* rubidium uranium oxide RbU2O6 (P4/nmm, #129): r2SCAN meta-GGA formation enthalpy -3.2 eV atom⁻¹
* ZrSnO3 (C2/m): GGA-PBE formation enthalpy -2.5 eV atom⁻¹
* YBiCl6 (P-3): r²SCAN+D4 formation enthalpy -1.9 eV atom⁻¹
* sodium osmium fluoride NaOsF6 (R-3, #148): r²SCAN+rVV10 formation enthalpy -2.4 eV atom⁻¹
* CdMnO2 (P4/mmm): r²SCAN+U formation enthalpy -1.6 eV atom⁻¹
* Ta2CSe2 (P3m1, #156): r²SCAN+rVV10 formation enthalpy -0.9 eV atom⁻¹
* actinium gold antimonide AcAuSb (P6_3/mmc, #194): r2SCAN meta-GGA formation enthalpy -1.1 eV atom⁻¹
* intermetallic Ta5Zn18 (P4/mmm, #123): r2SCAN meta-GGA formation enthalpy -0.1 eV atom⁻¹
* half-Heusler YNiSb: GGA-PBE formation enthalpy -0.9 eV atom⁻¹
* hafnium indium carbide MAX phase: r2SCAN meta-GGA formation enthalpy -0.8 eV atom⁻¹
* strontium calcium iron oxide SrCaFe2O5 (Pmc2_1, #26): r2SCAN meta-GGA formation enthalpy -2.4 eV atom⁻¹
* potassium thallium aluminum fluoride K2Tl2Al3F13 (P2_1/m, #11): r²SCAN+rVV10 formation enthalpy -3.4 eV atom⁻¹